aqueous conversion of [Cu(C3H5NO2S)(H2O)]⁻ (distorted T-shaped, singlet, ligand bound by 1 amine N and 1 thiol S) to [Cu(C3H6NO2S)(OH)]⁻ (linear, singlet, ligand bound by 1 thiol S, protonated at amine N), balanced by liquid water; ligand, in any protonation state: L-cysteinate | ωB97M-V/SMD//B3LYP-D4 with no outer waters (remark: not checked against measurements) | standard Gibbs free energy change at 25 °C: 3.4 kJ mol⁻¹
amorphous InGaZnO4 generated with a cooling rate of 3 K/ps, O atom (bonded to 1 In, 1 Ga and 1 Zn at 1.83 to 2.15 Å), undefected host, quenched structure no. 7 | LAK on r2SCAN geometries (remark: such values missed their lab check; a learned potential made the glass) | ¹⁷O quadrupolar coupling constant C_Q: 4.04 MHz
gaseous ZrPhCl3, name: trichloro(phenyl)zirconium | ωB97X-D3(BJ) | E_ZPE: 2.573 eV
wurtzite Al0.67Sc0.33N with Ti on 6.25% of the cation sites and compensating vacancies on 2.08% of the cation sites, stress-free, one quasi-random Al28Sc16Ti3N48 cell | DFT-LDA (remark: the same calculation in r2SCAN+rVV10 missed its lab check) | ε∞ (E ⊥ c): 5.77 | out-of-plane optical dielectric constant (parallel to c): 6.21
nickel monoaluminide (NiAl) (space group Pm-3m), step edge parallel to [1-10] between (110) terraces, unreconstructed single-layer step, vicinal (4 4 -1) surface, terrace width 11.4 Å, most stable edge termination in PBEsol at mid-range chemical potentials, lowest-coordinated atom 7-fold Al, excess of 0.5 Al atoms per period relative to bulk plus terraces | LDA on rescaled PBEsol geometries (remark: such dipoles came out smaller than the few measured ones) | dipole moment per step-edge period μ_step (positive for a work function decrease): 0.233 D
TiN(001)/a-Al2O3/TiN(001) stack with 5.2 extra O atoms per nm², Al atom (bonded to 4 O at 1.75 to 1.92 Å; 2.8 Å from the defect's centre; 3.3 Å into the amorphous Al2O3 from the electrode's outer plane) at an O vacancy (1.9 Å into the amorphous Al2O3 from the electrode's outer plane) in a stack | PBEsol ΔSCF on r2SCAN geometries (remark: atoms' shifts narrowly missed their lab check; one small model of the interface; the stack has a lower, rebuilt form; the oxide's binding energies are probably too high) | Fermi-level-referenced Al 2p binding energy (calibrated with one measured line): 74.83 eV
zinc-blende SiGe, germanium vacancy (VGe), an ordered alloy, charge -1, spin 1/2, about Cs symmetry, nucleus: Si with 3 Ge at 2.42 to 2.46 Å, with the most spin | DD-PBE0 on HSE06 geometries (remark: a lower, rearranged state exists; the state is in doubt; the ground state is unsure; the isotropic part lacks core polarization) | ²⁹Si isotropic hyperfine coupling constant: -340 MHz | ²⁹Si anisotropic hyperfine parameter b (with A∥ = a + 2b): -22.5 MHz
zinc monoxide (ZnO) (space group P63mc), wurtzite, uniaxial tension along [10-10], all other stress components relaxed | DFT (PBEsol) | true tensile stress σ at ε = 15%: 18.4 GPa | true tensile stress σ at ε = 15.6%: 18.2 GPa | true tensile stress σ at ε = 16.2%: 10.1 GPa | true tensile stress σ at ε = 17.5%: 11.0 GPa
bare W(100), one impact of a neutral 8 eV He atom, incident along the normal, on a line that passes 1.19 Å from W at the top and 1.11 Å from W 1.5 Å below the top, slab at 0 K, at the moment of the greatest force on the projectile | r2SCAN molecular dynamics (remark: one trajectory, not a mean) | force acting on the projectile: 13.4 eV/Å | nearest-neighbour projectile–W separation d_NN: 1.43 angstrom | signed depth of the projectile from the uppermost host atom (positive downward): -0.70 angstrom | projectile's kinetic energy: 4.01 eV
single Al adatom on the Co(0001) surface | transition-state theory on r2SCAN+rVV10 with RPBE's prefactor (remark: this method missed its lab check on barriers; only a scale, as the barrier is under 3 kT) | single-path hopping rate in the most favorable direction at 400 °C: 1.5e+11 s⁻¹
single Ru atom on freestanding 1H-NbS2 monolayer with an S divacancy formed by removing the top and bottom S atoms of one column | rev-vdW-DF2 (remark: not checked against measurements; assumes that the spin changes freely) | penetration barrier through the sheet from the landing site: 1.94 eV
the gas-phase dissociative ionization e⁻ + SiOClBr → SiOCl⁺ + Br + 2 e⁻ | CCSD(T)//ωB97X-D3(BJ) (remark: not checked against measurements) | thermochemical threshold at 0 K: 12.83 eV
amorphous Ta2O5 film surface with an areal OH density of 4.7/nm², reaction O-[C3H9Si]* + Hf(NMe2)4 → O-Hf(NMe2)3* + [C3H9Si]NMe2 (Hf(NMe2)4 = tetrakis(dimethylamido)hafnium) at a full inhibitor layer of (dimethylamino)trimethylsilane (bound by SiMe3(NMe2) + H* → SiC3H9* + C2H7N; 3.9 per nm²), 1.27 nm² supercell | ωB97M-V//r2SCAN+rVV10 (remark: not checked against measurements; from a constrained structure, not a true saddle; one patch of a glass that a learned potential made; the slab has a lower form) | TS energy relative to separated reactants: 2.10 eV | surface reaction barrier starting from the adsorbed state: 2.91 eV
polar orthorhombic (Pca21) ZrO2 with Sn on 6.25% of the cation sites and uncompensated vacancies on 3.12% of the O sites, stress-free, one quasi-random Zr30Sn2O62 cell, uniform polarization reversal with the polar and spacer layers swapping roles | DFT-LDA (remark: not checked against measurements) | ΔE_sw (switching barrier): 54.1 meV per formula unit | energy difference between the reversed and initial states at fixed dopant positions: 44.9 meV per formula unit | P_s = ΔP/2 along the c axis: 51.4 μC/cm2
an isolated pair of neutral Cl and Ge atoms, lowest electronic state found | scalar-relativistic r2SCAN | highest occupied molecular orbital energy at a separation of 0.2 Å: -4.41 eV | highest occupied molecular orbital energy at a separation of 0.25 Å: -4.43 eV | highest occupied molecular orbital energy at a separation of 0.3 Å: -4.43 eV | highest occupied molecular orbital energy at a separation of 0.35 Å: -4.60 eV | highest occupied molecular orbital energy at a separation of 0.4 Å: -3.73 eV | highest occupied molecular orbital energy at a separation of 0.45 Å: -2.87 eV
Si(100)-(2×1):H with H–Si–Si–H dimers, C atom (in C5H13O2Si; bonded to 2 H and 2 C) of the adsorbed product of the step Si-H* + Si(nPr)(OMe)3 → Si-Si(nPr)(OMe)2* + MeOH, areal coverage of 0.85 per square nanometer | HSE06 ΔSCF on r2SCAN+rVV10 geometries (remark: not checked against measurements; the product may have lower forms) | core-level C 1s binding-energy shift (relative to C bonded to 2 H and 2 C in gaseous Si(nPr)(OMe)3): -1.05 eV
amorphous Al2O3 film surface with an areal OH density of 7.2/nm², reaction [C2H5O]* + Mo(NtBu)2(NMe2)2 → NMe2* + [C2H5O]Mo(NtBu)2(NMe2) (Mo(NtBu)2(NMe2)2 = bis(tert-butylimido)bis(dimethylamido)molybdenum) at a full inhibitor layer of ethanol (bound by EtOH + OH* → C2H5O* + H2O; 5.4 per nm²), at a gas pressure of 10 Pa, in a 1.11 nm² simulation cell | transition-state theory on ωB97M-V//r2SCAN+rVV10 (remark: not checked against measurements; from a constrained structure, not a true saddle; in the adsorbed product the ligand only bridges to the surface; one patch of a glass that a learned potential made; the constraint may raise the top; the products lie above the transition state; the slab has a lower form; with estimated vibrations) | log10 of the reverse rate constant in s⁻¹ at 250 °C: 8.7
a Si dangling bond (backed by two Si and one O) near the interface of SiO2 on Si(001), 1.3 Å into the Si from interface 1 | HSE06 hybrid DFT (remark: one site in one model; this method failed its lab check) | defect level (+1/0) above E_V of silicon: 0.28 eV | energy from the +1/0 defect level up to the conduction band minimum of silicon: 0.85 eV | (+1/0) charge transition level above the VBM of amorphous SiO2: 3.88 eV | (+1/0) charge transition level below the CBM of amorphous SiO2: 3.59 eV
oxygen vacancy in amorphous mixed Ga–Zn oxide, metal ratio Ga:Zn = 5:1, structure 8, 174 atoms per cell, E_F = E_C, μ = ½E(O2) | DD-PBE0 (remark: a learned potential made the glass; not checked against measurements) | defect formation energy at the lowest-energy site, q = +2: 4.50 eV | defect formation energy at the lowest-energy site, q = 0: 3.05 eV
C at the (20-21)[1-210] symmetric tilt grain boundary in hcp Ru, substituting for Ru 1.9 Å from the boundary plane, one solute atom per 0.72 nm² | r2SCAN meta-GGA (remark: this method missed its lab check) | E_seg vs. interstitial solute in bulk Ru (E_seg < 0: segregation favored): 0.23 eV
a free-standing (011) film of 8 cation layers cut from polar orthorhombic (Pca21) Hf0.5Zr0.5O2, polar axis c, Hf and Zr in alternate planes, in-plane lattice relaxed, with areas as cut, with 1 × (OH⁻ added on the positive face and H⁺ added on the negative face) per 37 Å² cell | HSE06 on r2SCAN+rVV10 geometries (remark: not checked against measurements; rough, as the bare film leaves this phase) | ΔE per surface charge pair added by H2O uptake, vs. the bare slab (negative if favorable): 0.649 eV
methylated a-SiO2 representing SiOCH, with surface densities of 2.8 nm⁻² for Si-CH3 and 1.4 nm⁻² for OH, inhibitor layer of methanesulfonic acid (bound by MeSO3H + OH* → CH3SO3* + H2O), 1.45 nm² supercell | ωB97M-V//r2SCAN+rVV10 (remark: r2SCAN+rVV10 missed its lab check on layers' densities and losses; another form might fill its gaps; one patch of a glass that a learned potential made; the slab may have a lower form) | ΔE_rxn per added molecule, 0 → 0.7 nm⁻²: -0.31 eV | ΔE_rxn per added molecule, 0.7 → 1.4 nm⁻²: 0.84 eV
NiSi (space group Pnma), randomly placed interstitial O atoms, 3.1 per 100 lattice sites | DFT (PBEsol) (remark: a cell changed shape, which a film might not allow) | root mean square deviation (RMSD) of atomic positions from the lattice sites: 0.15 angstrom | largest principal strain against the perfect crystal at equal volume (in any cell, uncertain by up to 2 points): 4.4 % | mean number of silicon neighbours around an interstitial: 2 | mean number of nickel neighbours around an interstitial: 3
wurtzite ZnO with Sr on 8.33% of the cation sites, stress-free, one quasi-random Zn44Sr4O48 cell, lowest unconstrained path found for polarization reversal in 48 formula units | HSE06 on r2SCAN+rVV10 geometries (remark: not checked against measurements) | ΔE_sw (switching barrier): 44.6 meV per formula unit